First-principles data

## tetragonal Au2RhSc3 [P4/mmm, #123]
r²SCAN results
states at the Fermi level per eV per atom of its element (Sc 3d): 0.61
states at the Fermi level per eV per atom of its element (Rh 4d): 0.52
states at the Fermi level per eV per atom of its element (Au 5d): 0.086

## Zr4Ag3Au [P4mm]
r²SCAN results
states at the Fermi level per eV per atom of its element (Zr 4d): 0.71
states at the Fermi level per eV per atom of its element (Ag 4d): 0.033
states at the Fermi level per eV per atom of its element (Au 5d): 0.046

## Ti5NbRh6 [Immm]
r²SCAN results
states at the Fermi level per eV per atom of its element (Ti 3d): 0.60
states at the Fermi level per eV per atom of its element (Nb 4d): 0.69
states at the Fermi level per eV per atom of its element (Rh 4d): 0.23

## orthorhombic Zn5AgCa2 [Cmcm, #63]
r²SCAN results
states at the Fermi level per eV per atom of its element (Ca 3d): 0.61
states at the Fermi level per eV per atom of its element (Ag 4d): 0.030
states at the Fermi level per eV per atom of its element (Zn 3d): 0.006

## orthorhombic Nb2ZrB4 [Immm, #71]
r²SCAN results
states at the Fermi level per eV per atom of its element (Zr 4d): 0.14
states at the Fermi level per eV per atom of its element (Nb 4d): 0.33
states at the Fermi level per eV per atom of its element (B 2p): 0.046

## orthorhombic Ni2ScGe [Cmcm, #63]
r²SCAN results
states at the Fermi level per eV per atom of its element (Sc 3d): 0.41
states at the Fermi level per eV per atom of its element (Ni 3d): 0.39
states at the Fermi level per eV per atom of its element (Ge 4s): 0.019
states at the Fermi level per eV per atom of its element (Ge 4p): 0.32

## cubic CdIrGd4 [F-43m, #216]
r²SCAN results
states at the Fermi level per eV per atom of its element (Gd 5d): 0.58
states at the Fermi level per eV per atom of its element (Gd 4f): 0.020
states at the Fermi level per eV per atom of its element (Ir 5d): 0.12
states at the Fermi level per eV per atom of its element (Cd 4d): 0.010

## monoclinic Pd4TiZrHfAs4 [Pm, #6]
r²SCAN results
states at the Fermi level per eV per atom of its element (Hf 5d): 0.11
states at the Fermi level per eV per atom of its element (Zr 4d): 0.15
states at the Fermi level per eV per atom of its element (Ti 3d): 0.33
states at the Fermi level per eV per atom of its element (Pd 4d): 0.060
states at the Fermi level per eV per atom of its element (As 4s): 0.003
states at the Fermi level per eV per atom of its element (As 4p): 0.065

## tetragonal RuBi2O6 [P4_2/mnm, #136]
r²SCAN results
states at the Fermi level per eV per atom of its element (Bi 6s): 0.14
states at the Fermi level per eV per atom of its element (Bi 6p): 0.034
states at the Fermi level per eV per atom of its element (Ru 4d): 0.45
states at the Fermi level per eV per atom of its element (O 2p): 0.17

## hexagonal Al3NbTi3 [P6_3/m, #176]
r²SCAN results
states at the Fermi level per eV per atom of its element (Ti 3d): 0.65
states at the Fermi level per eV per atom of its element (Nb 4d): 0.51
states at the Fermi level per eV per atom of its element (Al 3p): 0.12

## rhombohedral AlSrF6 [R-3m, #166]
r²SCAN results
states at the Fermi level per eV per atom of its element (Sr 4d): 0.010
states at the Fermi level per eV per atom of its element (Al 3p): 0.006
states at the Fermi level per eV per atom of its element (F 2p): 0.64

## MgIn2Ga6 [P6/mmm]
r²SCAN results
states at the Fermi level per eV per atom of its element (In 5s): 0.10
states at the Fermi level per eV per atom of its element (In 5p): 0.38
states at the Fermi level per eV per atom of its element (Ga 4s): 0.091
states at the Fermi level per eV per atom of its element (Ga 4p): 0.40

## cubic ZrMg3 [Pm-3m, #221]
r²SCAN results
states at the Fermi level per eV per atom of its element (Zr 4d): 1.91

## tetragonal Ga3CuNi4 [P4/mmm, #123]
r²SCAN results
states at the Fermi level per eV per atom of its element (Ni 3d): 0.75
states at the Fermi level per eV per atom of its element (Cu 3d): 0.14
states at the Fermi level per eV per atom of its element (Ga 4s): 0.034
states at the Fermi level per eV per atom of its element (Ga 4p): 0.33

## orthorhombic RuNi3Si2 [Pmc2_1, #26]
r²SCAN results
states at the Fermi level per eV per atom of its element (Ni 3d): 0.34
states at the Fermi level per eV per atom of its element (Ru 4d): 0.63
states at the Fermi level per eV per atom of its element (Si 3p): 0.15

## tetragonal Bi5SnSr8 [I-4, #82]
r2SCAN+rVV10 results
states at the Fermi level per eV per atom of its element (Sr 4d): 0.062
states at the Fermi level per eV per atom of its element (Sn 5s): 0.002
states at the Fermi level per eV per atom of its element (Sn 5p): 0.44
states at the Fermi level per eV per atom of its element (Bi 6s): 0.001
states at the Fermi level per eV per atom of its element (Bi 6p): 0.14

## tetragonal ordered Zr2Sn0.5Ge0.5 [P4/mcc, #124]
r²SCAN results
states at the Fermi level per eV per atom of its element (Zr 4d): 0.59
states at the Fermi level per eV per atom of its element (Sn 5s): 0.012
states at the Fermi level per eV per atom of its element (Sn 5p): 0.11
states at the Fermi level per eV per atom of its element (Ge 4s): 0.007
states at the Fermi level per eV per atom of its element (Ge 4p): 0.099

## La5RuAg2 [Pbam]
r²SCAN results
states at the Fermi level per eV per atom of its element (La 5d): 1.05
states at the Fermi level per eV per atom of its element (La 4f): 0.096
states at the Fermi level per eV per atom of its element (Ru 4d): 0.21
states at the Fermi level per eV per atom of its element (Ag 4d): 0.053

## cubic WVNbTi [F-43m, #216]
r²SCAN results
states at the Fermi level per eV per atom of its element (Ti 3d): 0.88
states at the Fermi level per eV per atom of its element (Nb 4d): 0.63
states at the Fermi level per eV per atom of its element (V 3d): 1.02
states at the Fermi level per eV per atom of its element (W 5d): 0.39

## BaZnBiAs [I4/mmm]
r2SCAN+rVV10 results
states at the Fermi level per eV per atom of its element (Ba 5d): 0.15
states at the Fermi level per eV per atom of its element (Zn 3d): 0.001
states at the Fermi level per eV per atom of its element (Bi 6s): 0.018
states at the Fermi level per eV per atom of its element (Bi 6p): 0.24
states at the Fermi level per eV per atom of its element (As 4s): 0.001
states at the Fermi level per eV per atom of its element (As 4p): 0.017

## orthorhombic SnY2 [Pnma, #62]
r²SCAN results
states at the Fermi level per eV per atom of its element (Y 4d): 0.62
states at the Fermi level per eV per atom of its element (Sn 5s): 0.005
states at the Fermi level per eV per atom of its element (Sn 5p): 0.096

## trigonal Pt2ZnO6 [P-31m, #162]
r²SCAN results
states at the Fermi level per eV per atom of its element (Zn 3d): 0.042
states at the Fermi level per eV per atom of its element (Pt 5d): 0.43
states at the Fermi level per eV per atom of its element (O 2p): 0.32

## SrYIn2 [P4/mmm]
r²SCAN results
states at the Fermi level per eV per atom of its element (Y 4d): 0.88
states at the Fermi level per eV per atom of its element (Sr 4d): 0.37
states at the Fermi level per eV per atom of its element (In 5s): 0.045
states at the Fermi level per eV per atom of its element (In 5p): 0.38

## tetragonal Sn2Ru2CaB [P4/mmm, #123]
r²SCAN results
states at the Fermi level per eV per atom of its element (Ca 3d): 0.40
states at the Fermi level per eV per atom of its element (Ru 4d): 0.39
states at the Fermi level per eV per atom of its element (Sn 5s): 0.030
states at the Fermi level per eV per atom of its element (Sn 5p): 0.24
states at the Fermi level per eV per atom of its element (B 2p): 0.043